Computed values

crystal, symmetry, system, functional, remark, result
"fluorinated rutile SnO2(110), with 9.3 F per nm²", -, "reaction Sn* + 4 F* + 2 PEt3(g) → Sn vacancy + SnF4(PEt3)2(g) at a top Sn atom (originally bonded to 5 O and 1 F), 1.29 nm² cell", HSE06-D3(BJ)//r²SCAN+rVV10, not checked against measurements; sensitive to the slab's thickness, overall reaction energy per atom removed 2.85 eV
corundum (Al2O3), -, "Ta at the Al position (Ta_{Al}), charge -1, spin 3/2, about C3 symmetry, nucleus: Al with 6 O at 1.79 to 2.01 Å, 3.24 Å from the atom with the most spin, mean of 3 alike", PBEsol on HSE06 geometries, the isotropic part lacks core polarization, isotropic ²⁷Al hyperfine coupling a 5.55 MHz; axial ²⁷Al hyperfine coupling b (A∥ = a + 2b) 0.44 MHz
"germanium dangling bond with three germanium neighbors after chlorine addition, close to the interface of HfO2 with Ge(001)", -, "0.4 Å inside the Ge from interface 1, where its top (001) surface meets HfO2", HISS, "one site in one model; the site was built around H, so may be tight; a lower structure may be missing; not checked against measurements", binding energy (positive if bound) relative to a free Cl atom (charge 0 before and after) 1.95 eV; binding energy (positive if bound) relative to a free Cl atom (Fermi level at the VBM of Ge) 1.95 eV; binding energy (positive if bound) relative to a free Cl atom (Fermi level at mid-gap of Ge) 1.84 eV; binding energy (positive if bound) relative to a free Cl atom (Fermi level at the CBM of Ge) 1.37 eV
amorphous 1:2:1 indium-gallium-zinc oxide, -, "In atom (neighbours O at 2.06, 2.09, 2.20 and 2.28 Å; H at 1.78 Å; nearest metal Ga at 3.04 Å; 1.78 Å from the defect) at an O vacancy with one H 3.9 Å away (charge -1; as H on metal; the missing O was bonded to 1 In and 2 Ga; the metals nearest to the vacant site are In at 1.4 Å, Ga at 1.7 Å, Zn at 2.2 Å, Ga at 2.8 Å and Zn at 3.6 Å)", LAK on r²SCAN geometries, "such values missed their lab check, which had only other elements; a learned potential made the glass; metals trap two of the electrons, and in HSE06 such forms are almost never as stable as charge +1", quadrupole coupling C_Q of ¹¹⁵In -341 MHz; field-gradient asymmetry η 0.86
Ca_i in amorphous Al3O3N, -, "defect charge 0, energetically preferred site of each cell, arithmetic mean over cells", HSE06 on r²SCAN geometries, not checked against measurements; a learned potential made the glass, solution energy (against a free Ca atom) -1.64 eV
aqueous [WO2(C2H2O3)(OH)(H2O)]⁻, -, "octahedral, singlet, ligand bound by 1 alcohol O and 1 carboxyl O; ligand, in any protonation state: glycolate", B3LYP-D4/C-PCM with 12 explicit outer waters, -, mean bond length from W to the ligand's alcohol O 1.946 Å; mean bond length from W to the ligand's carboxyl O 2.172 Å; mean bond length from W to oxo 1.751 Å; mean bond length from W to hydroxide 1.932 Å; mean bond length from W to water 2.454 Å; number of hydrogen bonds donated to the outer waters 2
ordered Hf0.5Zr0.5O2, "Pc, #7", "Si at the Hf position (Si_{Hf}), net magnetization 0 μB (q = 0), 1 μB (q = -1), metastable geometry for q = 0", DFT-HSE06, "from an extrapolated curve; such barriers missed their lab check, and real ones can be far lower", classical capture barrier from the configuration-coordinate curves (electron capture at charge 0) 0.21 eV; Marcus capture barrier (electron capture at charge 0) 0.16 eV
diffusion of O along the Σ3 (111) symmetric tilt grain boundary with a [1-10] tilt axis in bcc Ta, -, -, RPBE, the same calculation in r2SCAN missed its lab check, migration barrier of the interstitial O (along [1-10]) 1.69 eV; migration barrier of the interstitial O (along [11-2]) 1.69 eV